Simulation summary

| Crystal | System | Theory | Remark | Quadrupole coupling C_Q of ¹⁷O [MHz] | Field-gradient asymmetry η |
|---|---|---|---|---|---|
| InGaZnO₄ in a low-density amorphous state at 5.53 g/cm³ | O atom (bonded to 1 Ga and 2 Zn; 3.95 Å from the defect) at interstitial H (charge +1; as a hydroxyl; nearest metals Ga at 2.3 Å, Ga at 2.3 Å, Zn at 2.5 Å, In at 2.9 Å and In at 3.0 Å) | r2SCAN | such values missed their lab check; a learned potential made the glass; includes a lasting rearrangement of the glass | 5.16 | 0.55 |